| Crystal | Symmetry | Method | Remark | E_form [eV per atom] |
|---|---|---|---|---|
| ordered In₀.₈Al₀.₂P₀.₈Sb₀.₂ | R3m, rhombohedral | HSE06 | doubtful: it includes the strain energy of another functional's geometry | -0.32 |